DFT results

When an aluminum–tantalum defect pair (Al_Zr–Ta_Zr) in m-ZrO2 (charge +1, spin 1/2, about C1 symmetry, nucleus: Zr with 7 O at 2.04 to 2.31 Å, 2.31 Å from the atom with the most spin) is calculated with hybrid DFT (HSE06) (remark: a lower, rearranged state exists; the isotropic part lacks core polarization), the axial hyperfine parameter b of ⁹¹Zr (defined by A∥ = a + 2b) is 0.61 MHz. We ran PBEsol on HSE06 geometries on an aluminum–aluminum defect pair (Al_Hf–Al_Zr) in ZrHfO4 (space group Pc) (polar orthorhombic phase, Hf and Zr in alternate (001) planes, charge -1, spin 1/2, about C1 symmetry, nucleus: Zr with 7 O at 2.01 to 2.40 Å, 2.4 Å from the atom with the most spin) (remark: this charge is never the stable one; the isotropic part lacks core polarization) and found that its axial hyperfine parameter b of ⁹¹Zr (defined by A∥ = a + 2b) is -0.47 MHz.